| Crystal | Symmetry | Case | Method | Remark | Result |
|---|---|---|---|---|---|
| cubic ScIn3 | Fm-3m | - | r2SCAN+SOC | - | D(E) averaged from about 0.2 eV below to about 0.2 eV above EF 0.760 states/eV per atom; ⟨vF⟩ 6.352 10⁵ m/s |
| cubic PdGeTe | F-43m | - | DFT-HSE06 | - | D(E) averaged from about 0.2 eV below to about 0.2 eV above EF 0.103 states/eV per atom; VRH shear modulus G 22.33 GPa; aggregate Young's modulus Y (VRH) 61.85 GPa; elastic constant C11 127.0 GPa; elastic constant C12 71.13 GPa; elastic constant C44 19.22 GPa |
| PtAu4 | I4/m | +1.5% biaxial strain in the (100) plane | DFT-PBEsol | - | D(E) averaged from about 0.2 eV below to about 0.2 eV above EF 0.330 states/eV per atom; energy relative to the unstrained structure 2.455 meV atom⁻¹; avg. in-plane stress (+ = tension) 1.492 GPa |
| trigonal Rh3CoGa2 | P-3m1 | - | optB88-vdW+SOC | - | D(E) averaged from about 0.2 eV below to about 0.2 eV above EF 0.927 states/eV per atom; maximum local spin moment 1.775 μ_B; maximum absolute site-resolved orbital moment m_orb 0.175 μ_B |
| tetragonal ordered ZrSiTe0.5Se0.5 | P4mm | (110)-plane biaxial strain: +1% | DFT-PBEsol | - | D(E) averaged from about 0.2 eV below to about 0.2 eV above EF 0.100 states/eV per atom; energy relative to the unstrained structure 2.500 meV atom⁻¹; avg. in-plane stress (+ = tension) 1.995 GPa |
| CaNiSn | P4/nmm | - | HISS | - | D(E) averaged from about 0.2 eV below to about 0.2 eV above EF 0.498 states/eV per atom |
| TiAg2 | Cmcm | - | AM05 | not the ground state | D(E) averaged from about 0.2 eV below to about 0.2 eV above EF 0.580 states/eV per atom; spin polarization near EF 14.66 %; maximum local spin moment 0.502 μ_B |
| CoCuAl | I4mm | -3.6% uniaxial strain along [110], other dimensions held | BEEF-vdW | - | D(E) averaged from about 0.2 eV below to about 0.2 eV above EF 0.492 states/eV per atom; ⟨vF⟩ 3.926 10⁵ m/s; isotropically averaged Drude plasma energy 4.508 eV; mean ρ0 × λ over crystal directions 11.33 10⁻¹⁶ Ω m²; energy relative to the unstrained structure 14.94 meV atom⁻¹; applied uniaxial stress (σ > 0 for tension) -11.27 GPa |
| hexagonal ZrAl2 | P6/mmm | -1.5% [1-100] uniaxial strain | WC | - | D(E) averaged from about 0.2 eV below to about 0.2 eV above EF 0.387 states/eV per atom; ⟨vF⟩ 6.301 10⁵ m/s |
| monoclinic MnCoP4 | P2/m | - | DFT-HSE06 | - | D(E) averaged from about 0.2 eV below to about 0.2 eV above EF 0.079 states/eV per atom; spin polarization near EF -40.91 %; maximum local spin moment 0.841 μ_B |
| hexagonal CaAuGe | P6_3/mmc | - | HISS+SOC | - | D(E) averaged from about 0.2 eV below to about 0.2 eV above EF 0.533 states/eV per atom |
| hexagonal Mn3SnGe2 | P6/mmm | - | optB86b-vdW | - | D(E) averaged from about 0.2 eV below to about 0.2 eV above EF 0.493 states/eV per atom; spin polarization near EF -18.80 %; maximum local spin moment 2.000 μ_B |
| tetragonal MnIrGa | I4mm | in the unit cell of MnCoGa | HSE12s | - | D(E) averaged from about 0.2 eV below to about 0.2 eV above EF 0.181 states/eV per atom; spin polarization near EF 97.39 %; maximum local spin moment 4.465 μ_B |
| tetragonal NbNi4 | I4/m | - | rev-vdW-DF2 | - | D(E) averaged from about 0.2 eV below to about 0.2 eV above EF 1.169 states/eV per atom |
| CdSnSe2 | P4/mmm | on the lattice of PbSnSe2 | DFT-HSE06 | - | D(E) averaged from about 0.2 eV below to about 0.2 eV above EF 0.135 states/eV per atom |
| Sr2ZnCd3Al2Si2 | C2 | - | HISS | - | D(E) averaged from about 0.2 eV below to about 0.2 eV above EF 0.202 states/eV per atom |
| tetragonal TiNbMoSi5 | P4/mmm | - | HSEsol | - | D(E) averaged from about 0.2 eV below to about 0.2 eV above EF 0.503 states/eV per atom |
| rhombohedral LaCu2Si | R-3m | - | DFT-HSE06 | - | D(E) averaged from about 0.2 eV below to about 0.2 eV above EF 0.505 states/eV per atom; ⟨vF⟩ 5.373 10⁵ m/s; VRH shear modulus G 41.48 GPa; aggregate Young's modulus Y (VRH) 107.5 GPa; elastic constant C11 178.2 GPa; elastic constant C12 57.49 GPa |
| Li5AgCu4 | Cmmm | - | DFT-r2SCAN | - | D(E) averaged from about 0.2 eV below to about 0.2 eV above EF 0.300 states/eV per atom |
| rhombohedral Ti2AlC | R-3m | - | DFT-r2SCAN | - | D(E) averaged from about 0.2 eV below to about 0.2 eV above EF 0.315 states/eV per atom; ⟨vF⟩ 4.355 10⁵ m/s; isotropically averaged Drude plasma energy 3.686 eV; free-carrier plasma energy in the ab plane 4.311 eV; Drude ħω_p (c-axis component) 1.893 eV; mean ρ0 × λ over crystal directions 17.94 10⁻¹⁶ Ω m² |
| Sc2TeS | P63/mmc | -1.2% biaxial strain in the (0001) plane | DFT-PBEsol | - | D(E) averaged from about 0.2 eV below to about 0.2 eV above EF 0.299 states/eV per atom; energy relative to the unstrained structure 2.684 meV atom⁻¹; avg. in-plane stress (+ = tension) -1.785 GPa |
| tetragonal V3Ag2 | I4/mmm | - | DFT-PBEsol | - | D(E) averaged from about 0.2 eV below to about 0.2 eV above EF 0.772 states/eV per atom; VRH shear modulus G 51.72 GPa; aggregate Young's modulus Y (VRH) 139.6 GPa; elastic constant C11 246.3 GPa; elastic constant C12 110.5 GPa; elastic constant C13 132.0 GPa |
| La2LiZnSi2 | P-6m2 | - | AM05 | - | D(E) averaged from about 0.2 eV below to about 0.2 eV above EF 0.630 states/eV per atom |
| SrMgAg2Si2 | P-3m1 | - | BLYP+SOC | - | D(E) averaged from about 0.2 eV below to about 0.2 eV above EF 0.424 states/eV per atom |